Computed values

Crystal  Symmetry  System  Method  Remark  Result
Zr3O  R32  r2SCAN structure  HSE06 + Boltzmann transport with a constant relaxation time  the same calculation in r2SCAN missed its lab check on Hall coefficients for a constant mean free path; so anisotropic that a polycrystal's value can lie far from the mean  ordinary weak-field Hall coefficient at 295 K (negative if electron-like) (field along a) -12.1 ×10⁻¹⁰ m³/C; ordinary weak-field Hall coefficient at 295 K (negative if electron-like) (field along c) -2.02 ×10⁻¹⁰ m³/C; ordinary weak-field Hall coefficient at 295 K (negative if electron-like) (averaged over directions) -8.72 ×10⁻¹⁰ m³/C
La$_4$Rh$_3$  I$\bar{4}$3d  relaxed using the r2SCAN functional  HSE06 + Boltzmann transport with a constant mean free path  the same calculation in r2SCAN missed its lab check  ordinary weak-field Hall coefficient at 295 K (negative if electron-like) -1.60 ×10⁻¹⁰ m³/C
Ta$_5$Ga$_3$  I4/mcm  relaxed using the r2SCAN functional  LAK + Boltzmann transport with a constant relaxation time  the same calculation in r2SCAN missed its lab check on Hall coefficients for a constant mean free path; so anisotropic that a polycrystal's value can lie far from the mean  ordinary weak-field Hall coefficient at 295 K (negative if electron-like) (field along a) 9.09 ×10⁻¹⁰ m³/C; ordinary weak-field Hall coefficient at 295 K (negative if electron-like) (field along c) 5.17 ×10⁻¹⁰ m³/C; ordinary weak-field Hall coefficient at 295 K (negative if electron-like) (averaged over directions) 7.78 ×10⁻¹⁰ m³/C
SrCd$_2$Ge$_2$  I4/mmm  relaxed using the r2SCAN functional  r2SCAN + SOC + Boltzmann transport with a constant relaxation time  the same calculation in r2SCAN missed its lab check on Hall coefficients for a constant mean free path; the mean Hall coefficient's sign depends on the scattering that is assumed  ordinary weak-field Hall coefficient at 295 K (negative if electron-like) (field along a) 8.86 ×10⁻¹⁰ m³/C; ordinary weak-field Hall coefficient at 295 K (negative if electron-like) (field along c) 3.77 ×10⁻¹⁰ m³/C; ordinary weak-field Hall coefficient at 295 K (negative if electron-like) (averaged over directions) 7.17 ×10⁻¹⁰ m³/C
ScNiP  Pnma  r2SCAN structure, axes b < a < c  r2SCAN + Boltzmann transport with a constant relaxation time  this method missed its lab check on Hall coefficients for a constant mean free path; its Fermi surface is small, so slight doping could change this greatly; the mean Hall coefficient's sign depends on the scattering that is assumed; so anisotropic that a polycrystal's value can lie far from the mean  ordinary weak-field Hall coefficient at 295 K (negative if electron-like) (field along a) -360 ×10⁻¹⁰ m³/C; ordinary weak-field Hall coefficient at 295 K (negative if electron-like) (field along b) 147 ×10⁻¹⁰ m³/C; ordinary weak-field Hall coefficient at 295 K (negative if electron-like) (field along c) 452 ×10⁻¹⁰ m³/C; ordinary weak-field Hall coefficient at 295 K (negative if electron-like) (averaged over directions) 79.9 ×10⁻¹⁰ m³/C
RhGa$_3$  P4$_2$/mnm  relaxed using the r2SCAN functional  PBEsol + Boltzmann transport with a constant relaxation time  the same calculation in r2SCAN missed its lab check on Hall coefficients for a constant mean free path; a component's sign depends on the scattering that is assumed  ordinary weak-field Hall coefficient at 295 K (negative if electron-like) (field along a) -3.02 ×10⁻¹⁰ m³/C; ordinary weak-field Hall coefficient at 295 K (negative if electron-like) (field along c) -34.4 ×10⁻¹⁰ m³/C; ordinary weak-field Hall coefficient at 295 K (negative if electron-like) (averaged over directions) -13.5 ×10⁻¹⁰ m³/C
Ca$_2$InN  Cmcm  relaxed using the r2SCAN functional, a the shortest axis and b the longest  r2SCAN + Boltzmann transport with a constant mean free path  this method missed its lab check; so anisotropic that a polycrystal's value can lie far from the mean; numerically unsure, as it hardly conducts in one direction  ordinary weak-field Hall coefficient at 295 K (negative if electron-like) (field along a) 9.38 ×10⁻¹⁰ m³/C; ordinary weak-field Hall coefficient at 295 K (negative if electron-like) (field along b) 6.35 ×10⁻¹⁰ m³/C; ordinary weak-field Hall coefficient at 295 K (negative if electron-like) (field along c) 13.7 ×10⁻¹⁰ m³/C; ordinary weak-field Hall coefficient at 295 K (negative if electron-like) (averaged over directions) 9.82 ×10⁻¹⁰ m³/C
Lu$_3$BC$_3$  Cmcm  crystal structure from r²SCAN, cell edges a, b, c in order of increasing length  PBEsol + Boltzmann transport with a constant mean free path  the same calculation in r2SCAN missed its lab check  ordinary weak-field Hall coefficient at 295 K (negative if electron-like) (field along a) -13.9 ×10⁻¹⁰ m³/C; ordinary weak-field Hall coefficient at 295 K (negative if electron-like) (field along b) -12.2 ×10⁻¹⁰ m³/C; ordinary weak-field Hall coefficient at 295 K (negative if electron-like) (field along c) 18.5 ×10⁻¹⁰ m³/C; ordinary weak-field Hall coefficient at 295 K (negative if electron-like) (averaged over directions) -2.54 ×10⁻¹⁰ m³/C
CaSb$_2$  P2$_1$/m  at the r2SCAN equilibrium geometry, lattice constants ordered b < a < c  r2SCAN + Boltzmann transport with a constant mean free path  this method missed its lab check; without dispersion, so weakly bound layers or chains may lie too far apart; a component's sign depends on the scattering that is assumed; the bands' parts of the mean Hall coefficient nearly cancel, so unequal scattering could change even its sign; so anisotropic that a polycrystal's value can lie far from the mean  ordinary weak-field Hall coefficient at 295 K (negative if electron-like) (averaged over directions) 8.32 ×10⁻¹⁰ m³/C
LiMgAuSn  F$\bar{4}$3m  relaxed using the r2SCAN functional  r2SCAN + SOC + Boltzmann transport with a constant mean free path  the same calculation in r2SCAN missed its lab check; the lattice has imaginary phonons at 295 K in one or more functionals  ordinary weak-field Hall coefficient at 295 K (negative if electron-like) 0.212 ×10⁻¹⁰ m³/C
Ti2SnC MAX phase  P63/mmc  r2SCAN structure  HSE06 + Boltzmann transport with a constant relaxation time  the same calculation in r2SCAN missed its lab check on Hall coefficients for a constant mean free path; so anisotropic that a polycrystal's value can lie far from the mean  ordinary weak-field Hall coefficient at 295 K (negative if electron-like) (field along a) -3.60 ×10⁻¹⁰ m³/C; ordinary weak-field Hall coefficient at 295 K (negative if electron-like) (field along c) -1.11 ×10⁻¹⁰ m³/C; ordinary weak-field Hall coefficient at 295 K (negative if electron-like) (averaged over directions) -2.77 ×10⁻¹⁰ m³/C
BaAu$_2$In$_2$  Pnma  at the r2SCAN equilibrium geometry, lattice constants ordered b < a < c  PBEsol + Boltzmann transport with a constant relaxation time  the same calculation in r2SCAN missed its lab check on Hall coefficients for a constant mean free path; so anisotropic that a polycrystal's value can lie far from the mean  ordinary weak-field Hall coefficient at 295 K (negative if electron-like) (field along a) 3.51 ×10⁻¹⁰ m³/C; ordinary weak-field Hall coefficient at 295 K (negative if electron-like) (field along b) 8.31 ×10⁻¹⁰ m³/C; ordinary weak-field Hall coefficient at 295 K (negative if electron-like) (field along c) 5.05 ×10⁻¹⁰ m³/C; ordinary weak-field Hall coefficient at 295 K (negative if electron-like) (averaged over directions) 5.62 ×10⁻¹⁰ m³/C
SrPb$_3$  Pm$\bar{3}$m  relaxed using the r2SCAN functional  PBEsol + Boltzmann transport with a constant relaxation time  the same calculation in r2SCAN missed its lab check on Hall coefficients for a constant mean free path; the lattice has imaginary phonons at 295 K in one or more functionals  ordinary weak-field Hall coefficient at 295 K (negative if electron-like) -8.90 ×10⁻¹⁰ m³/C
Ti$_2$PbC MAX phase  -  relaxed using the r2SCAN functional  r2SCAN + SOC + Boltzmann transport with a constant mean free path  the same calculation in r2SCAN missed its lab check; so anisotropic that a polycrystal's value can lie far from the mean  ordinary weak-field Hall coefficient at 295 K (negative if electron-like) (field along a) -4.57 ×10⁻¹⁰ m³/C; ordinary weak-field Hall coefficient at 295 K (negative if electron-like) (field along c) -2.22 ×10⁻¹⁰ m³/C; ordinary weak-field Hall coefficient at 295 K (negative if electron-like) (averaged over directions) -3.78 ×10⁻¹⁰ m³/C
La3Ni3Zn  Cmcm  r2SCAN structure, axes a < b < c  HSE06 + Boltzmann transport with a constant mean free path  the same calculation in r2SCAN missed its lab check; a component's sign depends on the scattering that is assumed  ordinary weak-field Hall coefficient at 295 K (negative if electron-like) (field along a) -3.63 ×10⁻¹⁰ m³/C; ordinary weak-field Hall coefficient at 295 K (negative if electron-like) (field along b) -0.910 ×10⁻¹⁰ m³/C; ordinary weak-field Hall coefficient at 295 K (negative if electron-like) (field along c) -2.15 ×10⁻¹⁰ m³/C; ordinary weak-field Hall coefficient at 295 K (negative if electron-like) (averaged over directions) -2.23 ×10⁻¹⁰ m³/C
LuNiAl  P$\bar{6}$2m  relaxed using the r2SCAN functional  PBEsol + Boltzmann transport with a constant relaxation time  the same calculation in r2SCAN missed its lab check on Hall coefficients for a constant mean free path; a component's sign depends on the scattering that is assumed; so anisotropic that a polycrystal's value can lie far from the mean  ordinary weak-field Hall coefficient at 295 K (negative if electron-like) (field along a) 2.67 ×10⁻¹⁰ m³/C; ordinary weak-field Hall coefficient at 295 K (negative if electron-like) (field along c) 1.14 ×10⁻¹⁰ m³/C; ordinary weak-field Hall coefficient at 295 K (negative if electron-like) (averaged over directions) 2.16 ×10⁻¹⁰ m³/C
CsCl-type CaPd  Pm-3m  r2SCAN structure  LAK + Boltzmann transport with a constant relaxation time  the same calculation in r2SCAN missed its lab check on Hall coefficients for a constant mean free path  ordinary weak-field Hall coefficient at 295 K (negative if electron-like) -3.83 ×10⁻¹⁰ m³/C
Zr4CuP  P4/mcc  r2SCAN structure  PBEsol + Boltzmann transport with a constant mean free path  the same calculation in r2SCAN missed its lab check  ordinary weak-field Hall coefficient at 295 K (negative if electron-like) (field along a) 0.924 ×10⁻¹⁰ m³/C; ordinary weak-field Hall coefficient at 295 K (negative if electron-like) (field along c) 2.49 ×10⁻¹⁰ m³/C; ordinary weak-field Hall coefficient at 295 K (negative if electron-like) (averaged over directions) 1.45 ×10⁻¹⁰ m³/C
RhSb  Pnma  at the r2SCAN equilibrium geometry, lattice constants ordered b < a < c  HSE06 + Boltzmann transport with a constant relaxation time  the same calculation in r2SCAN missed its lab check on Hall coefficients for a constant mean free path; the mean Hall coefficient's sign depends on the scattering that is assumed  ordinary weak-field Hall coefficient at 295 K (negative if electron-like) (field along a) 3.14 ×10⁻¹⁰ m³/C; ordinary weak-field Hall coefficient at 295 K (negative if electron-like) (field along b) -4.65 ×10⁻¹⁰ m³/C; ordinary weak-field Hall coefficient at 295 K (negative if electron-like) (field along c) 6.04 ×10⁻¹⁰ m³/C; ordinary weak-field Hall coefficient at 295 K (negative if electron-like) (averaged over directions) 1.51 ×10⁻¹⁰ m³/C
LuCu2Si2  I4/mmm  r2SCAN structure  PBEsol + Boltzmann transport with a constant relaxation time  the same calculation in r2SCAN missed its lab check on Hall coefficients for a constant mean free path  ordinary weak-field Hall coefficient at 295 K (negative if electron-like) (field along a) 1.48 ×10⁻¹⁰ m³/C; ordinary weak-field Hall coefficient at 295 K (negative if electron-like) (field along c) 0.451 ×10⁻¹⁰ m³/C; ordinary weak-field Hall coefficient at 295 K (negative if electron-like) (averaged over directions) 1.14 ×10⁻¹⁰ m³/C
Pd$_5$B$_2$  C2/c  relaxed using the r2SCAN functional, b the shortest axis and a the longest  r2SCAN + Boltzmann transport with a constant relaxation time  this method missed its lab check on Hall coefficients for a constant mean free path; a component's sign depends on the scattering that is assumed  ordinary weak-field Hall coefficient at 295 K (negative if electron-like) (averaged over directions) 1.46 ×10⁻¹⁰ m³/C
Lu2Mo2C3  C2/m  r2SCAN structure, axes b < c < a  PBEsol + Boltzmann transport with a constant relaxation time  the same calculation in r2SCAN missed its lab check on Hall coefficients for a constant mean free path; the mean Hall coefficient's sign depends on the scattering that is assumed; so anisotropic that a polycrystal's value can lie far from the mean  ordinary weak-field Hall coefficient at 295 K (negative if electron-like) (averaged over directions) -5.33 ×10⁻¹⁰ m³/C
CaRu2As2  I4/mmm  r2SCAN structure  r2SCAN + SOC + Boltzmann transport with a constant relaxation time  the same calculation in r2SCAN missed its lab check on Hall coefficients for a constant mean free path  ordinary weak-field Hall coefficient at 295 K (negative if electron-like) (field along a) 4.00 ×10⁻¹⁰ m³/C; ordinary weak-field Hall coefficient at 295 K (negative if electron-like) (field along c) -1.94 ×10⁻¹⁰ m³/C; ordinary weak-field Hall coefficient at 295 K (negative if electron-like) (averaged over directions) 2.02 ×10⁻¹⁰ m³/C
rock-salt LaS  Fm-3m  r2SCAN structure  r2SCAN + Boltzmann transport with a constant relaxation time  this method missed its lab check on Hall coefficients for a constant mean free path; without dispersion, so weakly bound layers or chains may lie too far apart  ordinary weak-field Hall coefficient at 295 K (negative if electron-like) -2.83 ×10⁻¹⁰ m³/C